Calculated properties

crystal  theory  remark  log10 of the forward rate constant in s⁻¹ (200 °C, per site at unit coverages)  log10 of the forward rate constant in s⁻¹ (300 °C, per site at unit coverages)  log10 of the forward rate constant in s⁻¹ (400 °C, per site at unit coverages)  log10 of the backward rate constant in s⁻¹ (300 °C, per site at unit coverages)
CH3C(CH)(CH3)NH2* + O* -> CH3C(C)(CH3)NH2* + OH* on Mo (110)  harmonic transition-state theory on RPBE//rev-vdW-DF2  -  0.3  2.6  4.2  7.6
CH3C(O)2CHC(CH3)O* + O* -> CH3C(O)2CHC(CH2)O* + OH* on Ru (10-11)  harmonic transition-state theory on rev-vdW-DF2  this method missed its lab check on barriers; the barrier may be too low, as DFT didn't follow the whole path  0.7  2.8  4.3  3.3